First-principles data

the first transition state in the aqueous oxidation of the Si-Si bond of SiH2(SiH3)-SiH3 (a cluster model of silicon) by HO2⁻ (1 further explicit water, etchant at 1 mol/L, multistep oxidation; at this point: Si-O forms) was studied in ωB97M-V/SMD//B3LYP-D4, where its bond order (Wiberg) of the Si–Si linkage to the departing fragment equals 0.99, its charge of the central Si in Knizia's intrinsic atomic orbital scheme equals 0.21 e and its charge of the departing Si atom in the intrinsic atomic orbital basis equals 0.45 e.
the reactant complex of the gas-phase protolysis WBr5 + CH3OH → W(CH3O)Br4 + HBr (doublet) was studied in ωB97X-D3(BJ), where its H-Br internuclear distance for the bond formed in going from reactants to products equals 2.59 Å and its Mayer bond order for the hydrogen–bromine bond established in the course of the reaction equals 0.02.